| Crystal | System | Functional | Remark | Enthalpy relative to the separated reactants at 298 K [kJ mol⁻¹] |
|---|---|---|---|---|
| an intermediate of the gas-phase ligand exchange Cu(hfac)(vtms) + BH3 → CuH(vtms) + BH2OC(CF3)(CHC(CF3)(O)) | singlet, with both the old and the new bonds; hfac: hexafluoroacetylacetonate, vtms: vinyltrimethylsilane, SiC5H12 | ωB97M-V//ωB97X-D3(BJ) | not checked against measurements | -81.4 |